ordered Ta0.5Nb0.5P (Pmm2) (Pmm2 ordered phase, 25% dissimilar pairs) was studied in LAK (remark: doubtful: it includes the strain energy of another functional's geometry), where its E_f equals -0.99 eV/atom.